DFT results

Within DFT-PBE, As2 Sc2 Se2 Zr1 [Pmmm] is found to have a mean density of states in a window of roughly ±0.4 eV centred on E_F of 0.385 states/eV per atom. Th1 Zn2 [P6/mmm] was studied in DFT (LDA), where its mean density of states in a window of roughly ±0.4 eV centred on E_F equals 0.947 states/eV per atom. Within DFT-PBEsol, C1 N1 Ta1 Zr1 [R3m] is found to have a mean density of states in a window of roughly ±0.4 eV centred on E_F of 0.299 states/eV per atom. Within DFT-PBEsol, K1 La1 O6 Ru1 Ti1 [P4/mmm] (periodic 2/2 multilayer) is found to have a mean density of states in a window of roughly ±0.4 eV centred on E_F of 0.317 states/eV per atom and a spin polarization around the Fermi energy of -22.69 %. Within vdW-DF-C09, Pt6SbAs [P4/nmm] (2 + 2 superlattice) is found to have a mean density of states in a window of roughly ±0.4 eV centred on E_F of 0.469 states/eV per atom. Ge1 Hf1 Si1 V1 [Pmm2] was studied in DFT (LDA), where its mean density of states in a window of roughly ±0.4 eV centred on E_F equals 0.754 states/eV per atom. Within DFT (LDA), Co1 Fe1 Ni1 [I4mm] is found to have a mean density of states in a window of roughly ±0.4 eV centred on E_F of 1.027 states/eV per atom, a spin polarization around the Fermi energy of -62.03 % and a highest spin moment of any atom of 2.673 Bohr magnetons. MAX-phase V2GaN was studied in DFT-PBE, where its mean density of states in a window of roughly ±0.4 eV centred on E_F equals 0.758 states/eV per atom. YbRbSSe [R3m] was studied in PBEsol+D3(BJ) (remark: doubtful), where its mean density of states in a window of roughly ±0.4 eV centred on E_F equals 0.800 states/eV per atom. Al2 Co1 Ir1 [P4/mmm] was studied in TPSS, where its mean density of states in a window of roughly ±0.4 eV centred on E_F equals 0.297 states/eV per atom and its spin polarization around the Fermi energy equals 33.58 %. Within PBE+D3(BJ), ordered Hf0.5Zr0.5STe0.5Se0.5 [P3m1] (periodic 4/4 multilayer) is found to have a mean density of states in a window of roughly ±0.4 eV centred on E_F of 0.177 states/eV per atom. Within TPSS, 4H-Ag [P6_3/mmc] is found to have a mean density of states in a window of roughly ±0.4 eV centred on E_F of 0.267 states/eV per atom. Within DFT-r2SCAN, As1 In3 Sb2 [P3m1] is found to have a mean density of states in a window of roughly ±0.4 eV centred on E_F of 0.033 states/eV per atom. Within DFT (LDA), AlGaNP [Pm] (1 + 1 superlattice) is found to have a mean density of states in a window of roughly ±0.4 eV centred on E_F of 0.076 states/eV per atom. Within DFT-PBE, Co3N [P6322] is found to have a mean density of states in a window of roughly ±0.4 eV centred on E_F of 1.197 states/eV per atom, a spin polarization around the Fermi energy of -47.90 % and a highest spin moment of any atom of 0.912 Bohr magnetons. VSiC2 [P63mc] was studied in SCAN, where its mean density of states in a window of roughly ±0.4 eV centred on E_F equals 0.480 states/eV per atom. Within WC, WSiGe [P4/mmm] (1 + 1 superlattice) is found to have a mean density of states in a window of roughly ±0.4 eV centred on E_F of 0.217 states/eV per atom. Ag3 Li1 [I4/mmm] was studied in optB86b-vdW, where its mean density of states in a window of roughly ±0.4 eV centred on E_F equals 0.284 states/eV per atom. ordered Zr0.5Ti0.5Ge [Pmma] was studied in DFT-PBEsol, where its mean density of states in a window of roughly ±0.4 eV centred on E_F equals 0.544 states/eV per atom. Within rSCAN, ordered GaAl0.5In0.5NAs [P3m1] (periodic 1/1 multilayer) is found to have a mean density of states in a window of roughly ±0.4 eV centred on E_F of 0.181 states/eV per atom. Within DFT-PBEsol, Ag1 Cu1 In1 Ni1 [P4/mmm] (periodic 2/2 multilayer) is found to have a mean density of states in a window of roughly ±0.4 eV centred on E_F of 0.442 states/eV per atom. Ag1 Au1 Cu1 In1 [P4/mmm] (periodic 2/2 multilayer) was studied in DFT-PBEsol, where its mean density of states in a window of roughly ±0.4 eV centred on E_F equals 0.268 states/eV per atom. MnFeCo2 [Immm] was studied in DFT (LDA), where its mean density of states in a window of roughly ±0.4 eV centred on E_F equals 1.343 states/eV per atom, its spin polarization around the Fermi energy equals -8.21 % and its highest spin moment of any atom equals 2.377 Bohr magnetons. Within DFT-r2SCAN, Zr2Mo [Fmmm] is found to have a mean density of states in a window of roughly ±0.4 eV centred on E_F of 1.190 states/eV per atom.